the aqueous cleavage of the Y-O bond of Y(OH)2(H2O)-OY(OH)2(H2O) (a cluster model of Y2O3) by HF2⁻, 3 further explicit waters, etchant at 1 mol/L, a path on which the metal first binds the new group; r²SCAN-D4/SMD//B3LYP-D4 (remark: this method missed its lab check; includes the metal's uptake of water; the metal may hold too few waters; forms with a further bridge, which can be much lower, were left out); Gibbs energy of the reactant complex relative to the separated reactants (25 °C) -83.1 kJ/mol; Gibbs energy of the first transition state relative to the separated reactants (Y-F forms, 25 °C) -68.7 kJ/mol; Gibbs energy of the second transition state relative to the separated reactants (Y-F forms, 25 °C) -96.9 kJ/mol; Gibbs energy of the third transition state relative to the separated reactants (Y-O breaks, 25 °C) -106.3 kJ/mol
H3PO4-mediated Si–O bond scission in the SiO2 model cluster Si(OSiH3)(OH)2-OSiH3 in water, 2 additional explicit H₂O, etchant at 1 mol L⁻¹, associative reaction path; LC-ωPBE-D3(BJ)/SMD//B3LYP-D4 (remark: this method missed its lab check); Gibbs energy of the reactant complex relative to the separated reactants (25 °C) 18.2 kJ/mol; Gibbs energy of the first transition state relative to the separated reactants (Si-O forms, 25 °C) 44.5 kJ/mol; Gibbs energy of the first intermediate relative to the separated reactants (adduct, 25 °C) 37.6 kJ/mol; Gibbs energy of the second transition state relative to the separated reactants (H transfer, 25 °C) 62.6 kJ/mol; Gibbs energy of the second intermediate relative to the separated reactants (adduct, 25 °C) 56.3 kJ/mol; Gibbs energy of the product complex relative to the separated reactants (25 °C) 19.2 kJ/mol